Calculated properties

- chalcopyrite silver gallium telluride, -0.75% axial strain in the [110] direction: DFT-PBEsol lowest q = 0 optical phonon frequency ν_opt (minus sign if imaginary) 31.06 cm-1
- L10 NiFe (space group P4/mmm), +1.2% shear, axes [001] and [100]: DFT-r2SCAN (remark: without LO-TO splitting) top zone-centre optical mode 307 cm-1
- HgSnAs2 (space group I-42d): PET-OMAD-S (machine-learned potential) volume per atom 28 Å³/atom
- Ag2GaBSSe3 (space group P1): DD-RSH-CAM computed band-gap energy 2.5 eV